DFT results

* low-density amorphous structure of InGaZnO4 at 5.24 grams per cubic centimetre, O atom (bonded to 1 In, 1 Ga and 1 Zn; 3.18 Å from the defect) at interstitial H (charge -1; as a hydroxyl; nearest metals Zn at 2.4 Å, In at 2.6 Å, In at 3.0 Å, Ga at 3.2 Å and Ga at 3.2 Å): r2SCAN meta-GGA (remark: not checked against measurements; a learned potential made the glass; metals trap two of the electrons, and in HSE06 such forms are almost never as stable as charge +1; includes a lasting rearrangement of the glass; without the cell's charged background, about 0.2 eV higher per unit of positive charge; with the core hole its sign may differ) initial-state chemical shift of the O 1s binding energy from its mean in the defect-free film 0.11 eV, initial-state ΔBE(O 1s) vs. the same atom without the defect -0.02 eV